one Ca atom on suspended single-layer 1H-TaS2 with two vertically aligned S vacancies, one per face / RPBE on rev-vdW-DF2 geometries (remark: the same calculation in r2SCAN+rVV10 missed its lab check; a lower state that displaces an atom of the sheet isn't counted) / maximum binding energy over all sites, relative to the free atom (positive = bound) 3.84 eV / relative energy of the deepest site (zero: adatom on pristine sheet) 0.34 eV
one Au atom on free-standing monolayer 1H-MoS2 with one S vacancy in the upper face / HSE06+rVV10 on r2SCAN+rVV10 geometries (remark: the same calculation in r2SCAN+rVV10 missed its lab check) / maximum binding energy over all sites, relative to the free atom (positive = bound) 3.24 eV / saddle-point energy for permeation relative to the free atom 2.49 eV / relative energy of the deepest site (zero: adatom on pristine sheet) -2.44 eV / energy of the penetration transition state referenced to the adatom on the pristine sheet 3.29 eV
Ca atom adsorbed on divacancy-defective free-standing graphene / HSE06+rVV10 on r2SCAN+rVV10 geometries (remark: the same calculation in r2SCAN+rVV10 missed its lab check) / maximum binding energy over all sites, relative to the free atom (positive = bound) 3.12 eV / saddle-point energy for permeation relative to the free atom 0.40 eV / relative energy of the deepest site (zero: adatom on pristine sheet) -2.22 eV / energy of the penetration transition state referenced to the adatom on the pristine sheet 1.30 eV
one Hf atom on a free-standing 1H-WS2 sheet missing one complete WS_6 trigonal prism / r2SCAN+rVV10 (remark: this method missed its lab check; the empty opening is metastable) / maximum binding energy over all sites, relative to the free atom (positive = bound) 9.41 eV / saddle-point energy for permeation relative to the free atom -9.15 eV / most favorable site energy measured from bulk hafnium -2.73 eV / transition-state energy of through-layer migration, bulk hafnium as reference -2.46 eV / relative energy of the deepest site (zero: adatom on pristine sheet) -7.25 eV / energy of the penetration transition state referenced to the adatom on the pristine sheet -6.98 eV
Ti/h-BN free-standing monolayer with a pentagon-heptagon grain boundary, tilt angle 21.8°, homoelemental N-N bonds (one Ti atom) / r2SCAN+rVV10 (remark: this method missed its lab check) / maximum binding energy over all sites, relative to the free atom (positive = bound) 3.42 eV / most favorable site energy measured from bulk titanium 1.45 eV / relative energy of the deepest site (zero: adatom on pristine sheet) -2.59 eV
V single atom on pristine 1H-phase MoS2 monolayer, free-standing / rev-vdW-DF2 on r2SCAN+rVV10 geometries (remark: the same calculation in r2SCAN+rVV10 missed its lab check) / maximum binding energy over all sites, relative to the free atom (positive = bound) 2.66 eV / saddle-point energy for permeation relative to the free atom -0.52 eV
one Hf atom adsorbed on suspended graphene with an SW(55-77) defect / HSE06+rVV10 on r2SCAN+rVV10 geometries (remark: the same calculation in r2SCAN+rVV10 missed its lab check) / maximum binding energy over all sites, relative to the free atom (positive = bound) 3.76 eV / saddle-point energy for permeation relative to the free atom 0.00 eV / relative energy of the deepest site (zero: adatom on pristine sheet) -2.13 eV / energy of the penetration transition state referenced to the adatom on the pristine sheet 1.62 eV
one W atom adsorbed on suspended graphene with an SW(55-77) defect / RPBE on r2SCAN+rVV10 geometries (remark: the same calculation in r2SCAN+rVV10 missed its lab check) / maximum binding energy over all sites, relative to the free atom (positive = bound) 2.64 eV / saddle-point energy for permeation relative to the free atom 0.42 eV / relative energy of the deepest site (zero: adatom on pristine sheet) -2.59 eV / energy of the penetration transition state referenced to the adatom on the pristine sheet 0.47 eV
cubic copper (space group Fm-3m, No. 225), interstitial-substitutional C-Cl pair (Cl on the Cu site), 108-atom host supercell, defects separated by 3.38 Å, no host atom adjacent to both, 6 copper atoms next to the carbon / r2SCAN meta-GGA (remark: not checked against measurements) / pair binding energy (positive when binding is favorable) 0.230 eV
one Ga atom on free-standing monolayer 1T-SnS2 with two S vacancies, one in each face and as close as they can be / r2SCAN+rVV10 (remark: this method missed its lab check) / maximum binding energy over all sites, relative to the free atom (positive = bound) 2.20 eV / most favorable site energy measured from bulk gallium 0.84 eV / relative energy of the deepest site (zero: adatom on pristine sheet) 0.06 eV
cubic aluminium (space group Fm-3m, No. 225), Si-F complex (substitutional Si and off-center substitutional F on two Al sites), supercell size: 108 sites / PBEsol on rescaled r2SCAN geometries (remark: the same calculation in r2SCAN missed its lab check on indium's pairs in Cu and Ag; takes r2SCAN's k-mesh correction, which is too large for this functional; may include binding to the vacancy beside F) / binding energy of the lowest-energy configuration found (positive = attractive) 0.070 eV
isolated Zn atom on substrate-free 1H-MoS2 single layer with a same-side S vacancy pair on nearest-neighbour sites of the upper face / r2SCAN+rVV10 (remark: this method missed its lab check) / maximum binding energy over all sites, relative to the free atom (positive = bound) 1.05 eV / saddle-point energy for permeation relative to the free atom 2.43 eV / most favorable site energy measured from bulk zinc 0.63 eV / transition-state energy of through-layer migration, bulk zinc as reference 4.11 eV / relative energy of the deepest site (zero: adatom on pristine sheet) -0.86 eV / energy of the penetration transition state referenced to the adatom on the pristine sheet 2.62 eV
Br/1H-WS2 (one Br atom, free-standing monolayer, one top-side V_S) / HSE06-D3(BJ) on r2SCAN+rVV10 geometries (remark: barely checked against measurements) / E_ads at the preferred site (vs. isolated atom, > 0 if bound) 2.72 eV / energy relative to ½ Br2 (at its deepest site) -1.57 eV
single Ag adatom on freestanding graphene with a divacancy passivated by 4 H atoms, one per edge atom / HSE06+rVV10 on r2SCAN+rVV10 geometries (remark: the same calculation in r2SCAN+rVV10 missed its lab check) / maximum binding energy over all sites, relative to the free atom (positive = bound) 0.31 eV / saddle-point energy for permeation relative to the free atom 2.25 eV / relative energy of the deepest site (zero: adatom on pristine sheet) -0.14 eV / energy of the penetration transition state referenced to the adatom on the pristine sheet 2.43 eV
one In atom on free-standing graphene with a divacancy whose 4 rim atoms each carry one H / HSE06+rVV10 on r2SCAN+rVV10 geometries (remark: the same calculation in r2SCAN+rVV10 missed its lab check) / maximum binding energy over all sites, relative to the free atom (positive = bound) 1.11 eV / saddle-point energy for permeation relative to the free atom 2.32 eV / relative energy of the deepest site (zero: adatom on pristine sheet) -0.17 eV / energy of the penetration transition state referenced to the adatom on the pristine sheet 3.26 eV
Zr single atom on defective free-standing 1H-MoS2 monolayer with one missing Mo atom / RPBE on r2SCAN+rVV10 geometries (remark: the same calculation in r2SCAN+rVV10 missed its lab check) / maximum binding energy over all sites, relative to the free atom (positive = bound) 12.64 eV / relative energy of the deepest site (zero: adatom on pristine sheet) -10.12 eV
Bi single atom on pristine 1H-phase MoSe2 monolayer, free-standing / RPBE on r2SCAN+rVV10 geometries (remark: the same calculation in r2SCAN+rVV10 missed its lab check) / maximum binding energy over all sites, relative to the free atom (positive = bound) -0.04 eV / saddle-point energy for permeation relative to the free atom 6.04 eV
one Cu atom on suspended single-layer 1H-MoSe2 with two vertically aligned Se vacancies, one per face / rev-vdW-DF2 on r2SCAN+rVV10 geometries (remark: the same calculation in r2SCAN+rVV10 missed its lab check) / maximum binding energy over all sites, relative to the free atom (positive = bound) 2.67 eV / saddle-point energy for permeation relative to the free atom -0.59 eV / relative energy of the deepest site (zero: adatom on pristine sheet) -1.44 eV / energy of the penetration transition state referenced to the adatom on the pristine sheet 0.63 eV
single Mn atom on freestanding monolayer h-BN with a tetravacancy (one B and its three nearest neighbours missing) / RPBE on r2SCAN+rVV10 geometries (remark: the same calculation in r2SCAN+rVV10 missed its lab check) / maximum binding energy over all sites, relative to the free atom (positive = bound) 1.06 eV / relative energy of the deepest site (zero: adatom on pristine sheet) -1.13 eV
single Pd atom on unsupported pristine trigonal-prismatic (1H) monolayer MoS2 at 2% equibiaxial tensile strain / rev-vdW-DF2 on r2SCAN+rVV10 geometries (remark: the same calculation in r2SCAN+rVV10 missed its lab check) / maximum binding energy over all sites, relative to the free atom (positive = bound) 2.46 eV / saddle-point energy for permeation relative to the free atom 1.75 eV
one Ti atom on suspended single-layer 1H-MoS2 with two vertically aligned S vacancies, one per face / rev-vdW-DF2 on r2SCAN+rVV10 geometries (remark: the same calculation in r2SCAN+rVV10 missed its lab check) / maximum binding energy over all sites, relative to the free atom (positive = bound) 5.23 eV / saddle-point energy for permeation relative to the free atom -1.73 eV / relative energy of the deepest site (zero: adatom on pristine sheet) -2.51 eV / energy of the penetration transition state referenced to the adatom on the pristine sheet 0.99 eV
CuAl2 (space group I4/mcm), Ti-O pair (Ti on Al's site and interstitial O), θ phase structure, 96-site supercell / r2SCAN meta-GGA (remark: not checked against measurements; the interaction reaches far, so further shells and periodic images may matter) / binding energy of the lowest-energy configuration found (positive = attractive) 0.090 eV
Bi on pristine free-standing 1L h-BN (single atom) / RPBE on r2SCAN+rVV10 geometries (remark: the same calculation in r2SCAN+rVV10 missed its lab check) / maximum binding energy over all sites, relative to the free atom (positive = bound) -0.12 eV / saddle-point energy for permeation relative to the free atom 10.38 eV
cubic molybdenum (space group Im-3m, No. 229), interstitial C-C pair, supercell size: 108 sites / RPBE on rescaled r2SCAN geometries (remark: not checked against measurements; the interaction reaches far, so further shells and periodic images may matter) / binding energy of the lowest-energy configuration found (positive = attractive) 0.326 eV
Ga single atom on defective free-standing 1H-WSe2 monolayer with one missing W atom / rev-vdW-DF2 on r2SCAN+rVV10 geometries (remark: the same calculation in r2SCAN+rVV10 missed its lab check) / maximum binding energy over all sites, relative to the free atom (positive = bound) 4.16 eV / relative energy of the deepest site (zero: adatom on pristine sheet) -3.40 eV
isolated Hf atom on free-standing monolayer h-BN with a four-atom hole (one N and its 3 neighbours) passivated by one H on each of its 6 rim atoms / HSE06+rVV10 on r2SCAN+rVV10 geometries (remark: the same calculation in r2SCAN+rVV10 missed its lab check; a lower state that displaces an atom of the sheet isn't counted) / maximum binding energy over all sites, relative to the free atom (positive = bound) 0.89 eV / relative energy of the deepest site (zero: adatom on pristine sheet) -0.11 eV
one Mn atom on suspended single-layer 1T-TiS2 with a closest-spaced pair of V_S, one per face / rev-vdW-DF2 on r2SCAN+rVV10 geometries (remark: the same calculation in r2SCAN+rVV10 missed its lab check; includes a lasting relaxation of the sheet; the empty opening is metastable) / maximum binding energy over all sites, relative to the free atom (positive = bound) 3.22 eV / saddle-point energy for permeation relative to the free atom -2.33 eV / relative energy of the deepest site (zero: adatom on pristine sheet) 0.26 eV / energy of the penetration transition state referenced to the adatom on the pristine sheet 1.15 eV
Ga adatom on free-standing tetravacancy graphene (missing one C and its 3 nearest neighbours) / rev-vdW-DF2 on r2SCAN+rVV10 geometries (remark: the same calculation in r2SCAN+rVV10 missed its lab check) / maximum binding energy over all sites, relative to the free atom (positive = bound) 2.48 eV / saddle-point energy for permeation relative to the free atom -0.14 eV / relative energy of the deepest site (zero: adatom on pristine sheet) -1.46 eV / energy of the penetration transition state referenced to the adatom on the pristine sheet 0.87 eV
one Y atom on free-standing monolayer h-BN with a four-atom hole (one N and its three neighbours) / r2SCAN+rVV10 (remark: this method missed its lab check) / maximum binding energy over all sites, relative to the free atom (positive = bound) 13.32 eV / saddle-point energy for permeation relative to the free atom -13.32 eV / most favorable site energy measured from bulk yttrium -8.99 eV / transition-state energy of through-layer migration, bulk yttrium as reference -8.98 eV / relative energy of the deepest site (zero: adatom on pristine sheet) -12.71 eV / energy of the penetration transition state referenced to the adatom on the pristine sheet -12.70 eV
single Pt atom on free-standing graphene with a one-ring six-atom hole / RPBE on r2SCAN+rVV10 geometries (remark: the same calculation in r2SCAN+rVV10 missed its lab check) / maximum binding energy over all sites, relative to the free atom (positive = bound) 8.01 eV / relative energy of the deepest site (zero: adatom on pristine sheet) -6.92 eV
one Cd atom on free-standing monolayer 1H-TaS2 with one S vacancy in the upper face / r2SCAN+rVV10 on rev-vdW-DF2 geometries (remark: this method missed its lab check; noisy, as this method makes the sheet falsely magnetic) / maximum binding energy over all sites, relative to the free atom (positive = bound) 1.30 eV / saddle-point energy for permeation relative to the free atom 2.69 eV / relative energy of the deepest site (zero: adatom on pristine sheet) -0.68 eV / energy of the penetration transition state referenced to the adatom on the pristine sheet 3.31 eV
one zirconium atom on an unsupported 1T-phase PtSe2 monolayer with one selenium vacancy on the upper side / HSE06+rVV10 on r2SCAN+rVV10 geometries (remark: the same calculation in r2SCAN+rVV10 missed its lab check; a lower state that displaces an atom of the sheet isn't counted) / maximum binding energy over all sites, relative to the free atom (positive = bound) 7.90 eV / relative energy of the deepest site (zero: adatom on pristine sheet) -4.31 eV